Simulation summary

[r²SCAN+rVV10] bare molybdenum(110), reaction MoO2Cl2 → MoO2Cl* + Cl* at a full inhibitor layer of benzenethiol (bound by PhSH → C6H5S* + ½ H2; 2.0 per nm²), lateral cell area: 1.54 nm² (remark: not checked against measurements; the inhibitors move aside, over an unknown barrier): TS energy relative to separated reactants = -1.93 eV, activation barrier from the adsorbed state = 0.39 eV, energy change of reaction from isolated reactants to adsorbed products = -3.30 eV
[r²SCAN+rVV10] bare tungsten(110), reaction ZrCp(NMe2)3 → Zr(C5H5)(NMe2)2* + NMe2* (ZrCp(NMe2)3 = (cyclopentadienyl)tris(dimethylamido)zirconium) at a full inhibitor layer of (dimethylamino)trimethylsilane (bound by SiMe3(NMe2) → SiC5H14N* + ½ H2; 2.0 per nm²), lateral cell area: 1.48 nm² (remark: not checked against measurements; an unconfirmed saddle; the inhibitors move aside, over an unknown barrier): TS energy relative to separated reactants = 1.99 eV, activation barrier from the adsorbed state = 2.76 eV, ΔETS = ETS(with inhibitor) − ETS(without inhibitor), best site on each surface = 5.27 eV